First-principles data

compound & symmetry & theory & average volume per atom [Å3/atom] \\
\hline
Y2CoAuAl4 & Amm2 & r²SCAN & 18.7 \\